DFT results

Calculations on neutral Al on the P site (AlP) (next to 4 Al) in GaAl3P2As2 (space group P3m1, no. 156) (periodic cell with 32 atoms) with PBEsol yield a calculated maximum bandgap in the neighbourhood of the Fermi energy of 0.318 eV and a calculated E_LUMO − E_HOMO of 0.000 eV.